* CoTeBr in P3m1: r2SCAN+rVV10 electron band mass 1.76 m₀
* Pr2O2Te in P-3m1: MACE-MPA-0 (machine-learned potential) elastic constant C44 44.78 GPa, Poisson's ratio (Voigt–Reuss–Hill average) 0.285, aggregate compressional wave velocity VP 4.411 km s⁻¹, vt (polycrystal) 2.417 km s⁻¹, Debye temperature (elastic) 285.6 K